Computed values

Compound & Space group & Theory & Result \\
\hline
Ag$_{2}$HgSiTe$_{2}$Se$_{2}$ & #5 & G0W0 from r²SCAN (with r²SCAN's spin-orbit coupling added) & calculated least direct gap by G0W0 with spin-orbit coupling 0.96 eV; calculated excess of the least direct gap over the band gap by G0W0 with spin-orbit coupling 0.00 eV \\
Ni2Zn11 & I-43m & r²SCAN & density 8.11 g/cm³; energy above competing phases -15 meV/atom; cohesive energy 2.13 eV/atom; states at Fermi level 0.13 per eV per atom \\